formula & space group & theory & electronic DOS at the Fermi energy [per eV per atom] \\
\hline
Sc6Ir5Cu intermetallic & Immm & r2SCAN meta-GGA & 0.39 \\
YSc5Au6 intermetallic & Immm & r2SCAN meta-GGA & 0.63 \\
magnesium chromium rhodium boride (Mg2CrRh5B2) & P4/mbm & r2SCAN meta-GGA & 0.27 \\
palladium tin germanide (Pd2SnGe) & P21/c & r2SCAN meta-GGA & 0.30 \\